Calculated properties

PBE gives ordered Sc₀.₅In₀.₅N in R-3m, rhombohedral a calculated lowest direct bandgap of 2.294 eV.